hexagonal MoP, under biaxial strain of -1% in the (11-20) plane by PET-MAD-S 1.6 (machine-learned potential) -> energy relative to the unstrained cell 3.979 meV/atom, mean in-plane stress, positive in tension -4.568 GPa
Sr6Pt2Au [P-31m], -1.2% biaxial strain in the (0001) plane by GGA-PBEsol -> energy relative to the unstrained cell 1.544 meV/atom, mean in-plane stress, positive in tension -0.567 GPa
SrMgAg2In2 [P-3m1], -0.5% biaxial strain in the (0001) plane by TM (remark: doubtful) -> energy relative to the unstrained cell 0.678 meV/atom
Ga2Al2BAs5 [R3m], -2.4% uniaxial strain along [0001] by r²SCAN -> energy relative to the unstrained cell 6.267 meV/atom, uniaxial stress, positive in tension -3.989 GPa
hexagonal Co3N, under biaxial strain of +0.8% in the (10-10) plane by SevenNet-l3i5 (machine-learned potential) -> energy relative to the unstrained cell 0.659 meV/atom, mean in-plane stress, positive in tension 1.356 GPa
FePd4Ni4 [C2/m, no. 12], under biaxial strain of -1% in the (100) plane by EAM (force field) -> energy relative to the unstrained cell 1.982 meV/atom, mean in-plane stress, positive in tension -2.476 GPa
Cu2ZnSi2 [C2/m, no. 12], under biaxial strain of -1% in the (001) plane by HSE (remark: doubtful) -> energy relative to the unstrained cell 1.670 meV/atom
Sb2InSn [P4/mmm, no. 123], (001) plane strained biaxially by -3%, remaining dimensions unchanged by HISS (remark: doubtful) -> energy relative to the unstrained cell 29.80 meV/atom
V3W5 [Im-3m], -2.4% uniaxial strain along [111] by MACE-MPA-0 (machine-learned potential) -> energy relative to the unstrained cell 6.351 meV/atom, uniaxial stress, positive in tension -5.795 GPa
C12H10Cl2HgN2O4 [P-1, no. 2], under biaxial strain of -1.5% in the (001) plane by rVV10 -> energy relative to the unstrained cell 0.443 meV/atom, mean in-plane stress, positive in tension -0.410 GPa
TiTaPt2AlCu3 [Pmm2, no. 25], (001) plane strained biaxially by -3%, remaining dimensions unchanged by r²SCAN (remark: doubtful) -> energy relative to the unstrained cell 35.36 meV/atom
HgZn3STe3 [R3m, no. 160], under biaxial strain of +1.5% in the (0001) plane by r²SCAN -> energy relative to the unstrained cell 3.418 meV/atom, mean in-plane stress, positive in tension 1.337 GPa
Pd6CoAl2 [Fmmm, no. 69], (001) plane strained biaxially by +2%, remaining dimensions unchanged by PET-OMat-S (machine-learned potential) -> energy relative to the unstrained cell 11.44 meV/atom, mean in-plane stress, positive in tension 5.960 GPa
MgZrF6 [P4/mmm, no. 123], under biaxial strain of +2.4% in the (001) plane by SevenNet-0 (machine-learned potential) -> energy relative to the unstrained cell 13.47 meV/atom, mean in-plane stress, positive in tension 4.981 GPa
Li2SiO3 [Cmc2_1, no. 36], +3.6% [010] uniaxial strain, lateral dimensions fixed by rigid-ion Morse (force field) -> energy relative to the unstrained cell 4.966 meV/atom, uniaxial stress, positive in tension 4.169 GPa
PdAuIn [I4mm, no. 107], -0.75% [001] uniaxial strain by PET-OMAD-S (machine-learned potential) -> energy relative to the unstrained cell 0.131 meV/atom, uniaxial stress, positive in tension -0.344 GPa
L10 NiFe, +1.5% [100] uniaxial strain by MACE-MPA-0 (machine-learned potential) (remark: not the ground state) -> energy relative to the unstrained cell 1.921 meV/atom, uniaxial stress, positive in tension 3.513 GPa
KBaP [F-43m, no. 216], under biaxial strain of -2.4% in the (110) plane by PET-MAD-S 1.6 (machine-learned potential) -> energy relative to the unstrained cell 5.965 meV/atom, mean in-plane stress, positive in tension -1.095 GPa
ZrCuAl [Imma, no. 74], +3% [010] uniaxial strain, lateral dimensions fixed by EAM (force field) -> energy relative to the unstrained cell 6.351 meV/atom, uniaxial stress, positive in tension 4.007 GPa
1T-PtS2, under biaxial strain of +2% in the (10-10) plane by GFN1-xTB (tight binding) -> energy relative to the unstrained cell -189.6 meV/atom, mean in-plane stress, positive in tension 3.898 GPa
Pb2ZrTiO6 [Pmm2, no. 25], (001) plane strained biaxially by +1.5%, remaining dimensions unchanged by MACE-MPA-0 (machine-learned potential) (remark: doubtful: it relaxed to a cell whose proportions differ from the given one's by over 8%) -> energy relative to the unstrained cell 5.081 meV/atom, mean in-plane stress, positive in tension 3.575 GPa
C15 ZrCr2 [Fd-3m, no. 227], under biaxial strain of -1.5% in the (111) plane by PET-OMAD-S (machine-learned potential) -> energy relative to the unstrained cell 3.335 meV/atom, mean in-plane stress, positive in tension -2.522 GPa
PdCoNiAuIn6 [Pm, no. 6], (001) plane strained biaxially by +3%, remaining dimensions unchanged by PET-OMat-S (machine-learned potential) -> energy relative to the unstrained cell 19.68 meV/atom, mean in-plane stress, positive in tension 4.789 GPa
Sc4FeAl3 [P4/mmm, no. 123], under biaxial strain of +2.4% in the (001) plane by GGA-PBEsol (remark: doubtful) -> energy relative to the unstrained cell 6.759 meV/atom